First-principles data

| crystal | space group | system | method | remark | result |
|---|---|---|---|---|---|
| anatase (titania) | - | gold-for-titanium substitution | r2SCAN with HSE06 band edges | a charge may not be stable | no-phonon line energy for hole trapping by the defect in charge state 0 2.05 eV; reorganisation energy λ for hole capture by a centre of charge 0 0.81 eV; mean phonon energy ħω for hole capture at q = 0 72 meV; lower bound to the Huang-Rhys S factor for hole capture at a centre in charge state 0 11.3; classical hole capture barrier from the configuration coordinate diagram (initial charge 0) 0.47 eV; free-to-bound emission linewidth at room temperature (hole capture in charge state 0) 0.60 eV |
| TiSi$_{2}$ (titanium disilicide) | Cmcm | silicon antisite on the titanium site | r2SCAN | - | relaxation volume V$_{rel}$ calculated with a supercell of 216 lattice sites 5.8 Å^3; distance from the point-defect atom to the closest silicon atom 2.39 Å; off-center displacement of the Si defect atom 0.43 Å; Bader charge of the Si defect atom 0.07 e |
| C_N substitutional defect at the 180° DW on (11-20) in wz-AlN | - | the armchair inversion boundary, charge -1, one defect per 107 Å² of wall, wall moving held flat | PBEsol on r2SCAN+rVV10 geometries | not checked against measurements | domain-wall motion barrier without the defect, for the same wall area 1.873 eV |
| hydroxylated monoclinic HfO2(-111), with 2.3 terminal OH and 2.3 bridging OH per nm² | - | surface Hf atom (bonded to 6 O, and to F of the adsorbate; 1.9 Å below the adsorbate-free surface's top heavy atom) beside intact adsorbed hexafluoroacetylacetone (enol), coverage 0.76 per nm² | PBEsol ΔSCF on r2SCAN+rVV10 geometries | its lab check passed, but had no case like this; at best metastable, as a reacted form is lower; a bond of the surface opens; less sure for a transition metal in a compound | ΔE$_{B}$(Hf 4f7/2) relative to the substrate line 0.21 eV |
| bare Si(100) p(2×2) surface with tilted dimers | - | surface Si atom (bonded to H and 3 Si; 0.2 Å below the adsorbate-free surface's top heavy atom) beside reacted HCOOH (split into CHO2 (on Si) and H (on Si)), coverage 0.85 per nm² | r2SCAN+rVV10 | other products may be lower | internuclear distance of the silicon-hydrogen bond 1.49 Å; smallest bonded Si–Si distance 2.36 Å; maximum Si–Si bond length 2.41 Å |
| gaseous Cu(acac)(OH2)⁺ | - | doublet, cation of: (acetylacetonato)(aqua)copper | ωB97X-D3(BJ) | a structure keeps a stray imaginary mode | min. Cu-O distance (centre to ligand) 1.798 Å; longest Cu–O distance from the central atom to a ligand 1.959 Å; minimum bond angle θ(O–Cu–O) 96 degrees; largest oxygen–copper–oxygen bond angle 163 degrees |
| amorphous InGaZnO4 (cooled at 270 K/ps) | - | O atom (bonded to 3 Ga; to 2 Ga without the defect; 3.64 Å from the defect) at interstitial H (charge -1; as a hydroxyl; nearest metals Ga at 2.5 Å, Ga at 2.6 Å, Zn at 2.6 Å, Ga at 2.8 Å and Zn at 2.9 Å) | LAK on r2SCAN geometries | such values missed their lab check; a learned potential made the glass; it may ionize in a larger cell; metals trap two of the electrons, and in HSE06 such forms are almost never as stable as charge +1 | NQCC C_Q for ¹⁷O 4.93 MHz |
| SiPh(OMe)3 adsorbed on bare Cu2O(111) | - | coverage 0.81 per nm², intact | RPBE-D3//r2SCAN+rVV10 | not checked against measurements; the surface is metastable, as it has a lower form | binding energy to the surface (negative if bound) -2.21 eV |
| CuAu-ordered GaAlAs$_{2}$ | P-4m2 | interstitial titanium, an ordered alloy | HSE06 | a lower state may be missing; this method missed its lab check on levels | E$_{ZPL}$ (electron capture, initial charge +2) 1.17 eV; relaxation energy E$_{rel}$ (electron capture, initial charge +2) 0.14 eV; ⟨ħω⟩ (e⁻ capture, initial q = +2) 29 meV; S (Huang–Rhys, lower bound) for e⁻ capture at q = +2 5.0; classical barrier for nonradiative electron capture in the +2 charge state 1.87 eV; PL peak position for radiative electron capture by the +2 charge state 1.03 eV |
| Be–Kr pair (neutral atoms, isolated) | - | lowest electronic state found, relative to the separate atoms | scalar-relativistic LDA | not checked against measurements | potential energy of interaction with the atoms 1.4 Å apart 8.232 eV; potential energy of interaction with the atoms 1.5 Å apart 5.691 eV; potential energy of interaction with the atoms 1.6 Å apart 4.019 eV; potential energy of interaction with the atoms 1.8 Å apart 2.149 eV; potential energy of interaction with the atoms 2 Å apart 1.225 eV; potential energy of interaction with the atoms 2.2 Å apart 0.703 eV |
| the reaction CHCHCHCHCHCHCCH* → CHCHCHCHCHCHCC* + H* on Cu(111) | - | - | rev-vdW-DF2 | this method missed its lab check | energy barrier for the surface reaction from the adsorbed initial state 1.36 eV |
| H adsorbed on clean Ni(110), coverage 1.5 nm⁻² | - | 0.68 nm² cell | RPBE//r2SCAN+rVV10 | its electronic state is in doubt; r2SCAN+rVV10 missed its lab check on level shifts | surface work function 4.32 eV; work function change relative to the unmodified surface 0.01 eV |